First-principles data

r2SCAN on r2SCAN+rVV10 geometries predicts that a surface Si atom (bonded to 3 O, and to O of the adsorbate; 2.3 Å below the adsorbate-free surface's top heavy atom) beside reacted N2O (turned into CH3N2O (with CH3 from the slab, on Si)) on α-cristobalite SiO2(101) with 4.9 Si-CH3 per nm² (coverage 0.61 per nm²) (remark: other products may be lower) has an atoms-in-molecules (AIM) charge on Si in the ground state of 3.22 e and a final-state Bader charge of Si, including the core-hole charge of 3.48 e.